Computed values

Sb4SeSTe4 (space group Pm)
functional: SCAN0
remark: doubtful: it includes the strain energy of another functional's geometry
energy of mixing from Sb2SeTe2 and Sb2STe2 in the P2/m structure: -0.601 meV/atom